DFT results

r2SCAN run on rock salt SnS (#225) finished: max. Γ phonon freq. (computed cell) = 105.8 cm-1
PBEsol run on TaW5Nb2C6 (#6) finished: crystallographic density D_x = 14.08 g/cm^3, mean nearest-neighbor separation = 2.147 Å, cell length a = 5.250 Å, unit-cell edge length b = 3.033 Å, lattice parameter c = 10.21 Å, cell angle beta (conventional cell) = 99.83 degrees
LAK run on cuprite-type Ag2O, P(O), sublattice concentration 1/8 (remark: doubtful: it includes the strain energy of another functional's geometry) finished: substitution energy = 2.06 eV
PBEsol run on Cs4HfZrI12 (#166) finished: cell length a = 8.159 Å, lattice parameter c = 39.89 Å